Computed values

NiAs-type ScTe (P63/mmc), Ag substituting for Sc, 1 in 18
functional: PBEsol
electronic DOS in a window of about ±0.4 eV centered on the Fermi energy: 0.744 states/eV per atom

CuTeSe (P213), P substituting for Se, 25% P
functional: vdW-DF
electronic DOS in a window of about ±0.4 eV centered on the Fermi energy: 0.685 states/eV per atom

RuWO₅ (Amm2), biaxially strained by -0.75% in the ordered crystal's own (100) plane
functional: MS2
electronic DOS in a window of about ±0.4 eV centered on the Fermi energy: 0.241 states/eV per atom

AuIn₃SnSb (Pmm2), Ge_Sn defect, sublattice concentration 1/4
functional: PBEsol
electronic DOS in a window of about ±0.4 eV centered on the Fermi energy: 0.478 states/eV per atom

δ-MoN (P63mc), Ir substituting for Mo (site 1 of 2), 4.17% Ir
functional: HSE06
electronic DOS in a window of about ±0.4 eV centered on the Fermi energy: 0.257 states/eV per atom

SrCd₂Ge₂ (I4/mmm)
functional: OFR2
electronic DOS in a window of about ±0.4 eV centered on the Fermi energy: 0.348 states/eV per atom

Nb₄Rh (R3̄m), neutral Cᵢ defect, 35-site supercell
functional: HSE12
electronic DOS in a window of about ±0.4 eV centered on the Fermi energy: 0.559 states/eV per atom

TiCu2Al (Fm-3m), Ga substituting for Ti, 1 in 8
functional: HSE06
electronic DOS in a window of about ±0.4 eV centered on the Fermi energy: 0.303 states/eV per atom

Nb12Al3Sn (Pmmm), neutral Nb vacancy (site 3 of 5), 32-atom cell
functional: r2SCAN
electronic DOS in a window of about ±0.4 eV centered on the Fermi energy: 1.056 states/eV per atom

SnMoS₂Se₂ (P1), P_S defect (site 1 of 4), sublattice concentration 1/12
functional: rVV10
electronic DOS in a window of about ±0.4 eV centered on the Fermi energy: 0.352 states/eV per atom

AuCu₆Ga (P6̄m2), neutral V_Cu defect (site 1 of 2), 24-site supercell
functional: r2SCAN-L
electronic DOS in a window of about ±0.4 eV centered on the Fermi energy: 0.294 states/eV per atom

MgB (R3̄m), neutral V_B defect, 52-site supercell
functional: HSE06
electronic DOS in a window of about ±0.4 eV centered on the Fermi energy: 0.167 states/eV per atom